Simulation summary

GGA-PBE predicts that Pb₃CdSn₂Te₆ (space group #38) (-2% biaxial strain in the (100) plane) has a cell length a of 6.472 Å, a cell length b of 6.327 Å, a c of 18.88 Å, a density of 7.461 g/cm3, a nearest-neighbor distance averaged over all atoms of 3.092 Å and a shortest Te–neighbor distance in the first coordination shell of 2.998 Å.